Calculated properties

[r2SCAN] VCoP (Pnma), (001) face, outermost layer V, subsurface P: outward displacement of the outermost V atoms relative to the slab centre = -0.09 Å
[DD-RSH-CAM] GeSb2Te4 (R3m), H_i (remark: further charges may be stable): trap level E_t − E_v (-1/+1) = 0.07 eV, trap depth E_c − E_t (-1/+1) = 0.26 eV